DFT results

Within r2SCAN+rVV10, an In atom (in CH3In; bonded to C, and to 2 Si of the surface) of reacted InMe3 (split into CH3In (on Si) and 2 × CH3 (on Si)) on Si(100)-p(2×2) (clean, buckled dimers) (coverage 0.85 per nm²) (remark: other products may be lower) is found to have a bond length In-C of 2.17 Å, a shortest bond length In-Si (to the surface) of 2.65 Å, a longest bond length In-Si (to the surface) of 2.66 Å and a height above the adsorbate-free surface's top heavy atom of 1.4 Å.